Calculated properties

When TiClI2 in Ama2 is calculated with PBEsol+DMFT, the largest lasting moment of a d shell in the paramagnet is 0.845 μB and the largest instantaneous moment of a d shell is 1.527 μB. When a neutral vacancy on the oxygen sublattice (V_O) (next to 1 Rh) in Ba4RhO6 in I4/mmm (33-atom cell) is calculated with HSEsol (remark: doubtful: the run may have ended in a false, metastable or unconverged electronic or spin state), the density of states within about 0.4 eV of the Fermi level is 0.137 states/eV per atom. We ran vdW-DF-C09 on ZnVO3 (0 0 1) in P-1 (10.0 Å film) and found that its theoretical band gap is 0.19 eV. When Mg5ZnGeO8 in Immm is calculated with MACE-MPA-0 (machine-learned potential), the energy of formation is -2.46 eV per atom.